Relaxed structures from a DFT study of a recoiling S atom in WS2; 2H polytype, bonded to 3 W, 150-atom cell at 0 K, at r2SCAN+rVV10's lattice, 65° from pointing at a bonded neighbour, on a line that passes 1.4 Å from the W atom 3.7 Å ahead

They can include metastable forms, forms that only their symmetry keeps from distorting, and reference structures, such as a clean host or a free molecule. Many lattices were held, and may come from another functional. Learned potentials proposed many of the starting structures, and made any amorphous part.

A supercell after a recoil (100 S and 50 W atoms), relaxed in r2SCAN:
150
Lattice="6.3462 5.4959 -12.4532 1.5865 8.2439 12.4532 15.8654 0 0" pbc="T T T"
S 7.961 6.425 -10.95
S 11.176 6.418 -10.97
S 14.372 6.431 -10.936
S 17.525 6.448 -10.897
S 20.669 6.447 -10.904
W 9.572 7.35 -9.45
W 11.169 4.625 -9.356
W 12.762 7.361 -9.428
W 15.931 7.373 -9.359
W 22.269 7.373 -9.375
W 7.989 4.624 -9.347
W 14.344 4.624 -9.343
W 17.514 4.627 -9.326
W 20.684 4.628 -9.328
W 19.101 7.375 -9.334
S 6.412 3.714 -7.77
S 9.583 3.728 -7.777
S 12.751 3.725 -7.777
S 15.924 3.71 -7.771
S 19.101 3.702 -7.769
S 8.01 6.478 -7.825
S 11.162 6.491 -7.844
S 14.322 6.475 -7.812
S 17.506 6.466 -7.776
S 20.702 6.47 -7.782
S 17.522 4.619 -4.662
S 14.332 4.634 -4.648
S 4.862 4.687 -4.621
S 7.953 4.716 -4.598
S 11.151 4.662 -4.621
S 15.918 7.376 -4.617
S 19.186 7.362 -4.619
S 20.756 10.021 -4.594
S 17.521 10.087 -4.621
S 9.506 7.42 -4.473
S 12.721 7.417 -4.527
S 8.008 10.011 -4.471
S 14.285 10.091 -4.522
S 11.135 10.088 -4.143
W 3.239 3.712 -3.091
W 6.404 3.728 -3.063
W 9.568 3.709 -3.083
W 12.75 3.693 -3.097
W 15.927 3.695 -3.103
W 17.531 6.441 -3.089
W 19.127 9.173 -3.058
W 11.15 6.441 -2.989
W 14.337 6.435 -3.044
W 4.887 6.483 -3.014
W 7.931 6.471 -2.95
W 15.941 9.194 -3.034
W 6.4 9.125 -2.946
W 9.486 9.135 -2.793
W 12.817 9.149 -2.847
S 3.23 1.898 -1.509
S 6.428 1.887 -1.512
S 9.591 1.864 -1.542
S 12.743 1.858 -1.547
S 15.902 1.883 -1.528
S 4.806 4.632 -1.507
S 7.994 4.595 -1.48
S 11.167 4.562 -1.508
S 14.345 4.58 -1.528
S 17.511 4.611 -1.543
S 15.955 7.338 -1.505
S 19.11 7.337 -1.503
S 17.544 10.115 -1.507
S 20.672 10.115 -1.474
S 9.55 7.246 -1.352
S 6.38 7.343 -1.378
S 12.776 7.266 -1.396
S 14.43 10.128 -1.394
S 7.882 10.135 -1.348
S 11.172 10.109 -1.302
S 3.215 3.697 1.432
S 6.434 3.698 1.45
S 9.621 3.698 1.518
S 15.883 3.698 1.498
S 4.824 6.483 1.456
S 8.028 6.477 1.502
S 17.486 6.486 1.483
S 6.415 9.244 1.532
S 19.096 9.245 1.525
S 12.752 3.704 1.551
S 11.184 6.462 1.564
S 14.33 6.466 1.555
S 9.592 9.215 1.568
S 12.759 9.205 1.579
S 15.923 9.218 1.559
S 11.164 11.937 1.56
S 14.349 11.938 1.559
S 7.984 11.952 1.563
S 17.522 11.955 1.56
S 20.685 11.966 1.563
W 4.822 4.624 2.983
W 8.013 4.627 3.028
W 17.49 4.63 3.002
W 6.419 7.387 3.034
W 19.094 7.385 3.029
W 11.173 4.624 3.111
W 14.338 4.625 3.101
W 9.585 7.374 3.108
W 12.759 7.373 3.132
W 15.929 7.375 3.098
W 7.995 10.125 3.12
W 11.17 10.122 3.134
W 14.345 10.122 3.132
W 17.515 10.125 3.114
W 20.687 10.126 3.105
S 3.187 3.68 4.48
S 6.435 3.697 4.521
S 4.825 6.481 4.525
S 9.561 3.717 4.643
S 15.952 3.716 4.626
S 7.973 6.441 4.623
S 17.54 6.433 4.611
S 19.105 9.179 4.648
S 12.76 3.713 4.676
S 14.359 6.45 4.675
S 11.161 6.452 4.681
S 6.404 9.182 4.652
S 9.576 9.198 4.684
S 12.759 9.206 4.697
S 15.939 9.195 4.679
S 4.665 4.534 6.454
S 9.548 7.34 7.84
S 12.762 7.335 7.795
S 15.963 7.317 7.837
S 4.827 10.09 7.835
S 7.978 10.123 7.828
S 11.15 10.126 7.792
S 14.342 10.107 7.785
S 17.528 10.087 7.806
S 3.267 7.299 7.928
S 6.364 7.317 7.93
W 12.751 9.19 9.339
W 11.177 6.44 9.37
W 14.346 6.425 9.374
W 3.225 9.191 9.409
W 6.416 9.2 9.416
W 9.582 9.201 9.367
W 15.922 9.188 9.358
W 1.637 6.427 9.467
W 7.996 6.443 9.459
W 4.816 6.517 9.607
S 9.623 7.385 10.948
S 12.759 7.37 10.915
S 15.885 7.384 10.949
S 3.166 7.424 11.057
S 6.47 7.426 11.056
